First-principles data

Compound	Case	Functional	Remark	Segregation energy from a substitutional site in bulk IrAl (negative if bound) [eV]
S substituting for Al at the Σ3 (111)[1-10] symmetric tilt grain boundary in CsCl-type IrAl	substituting on the most open Al site, one solute atom per 0.62 nm²	r²SCAN	not checked against measurements	-1.96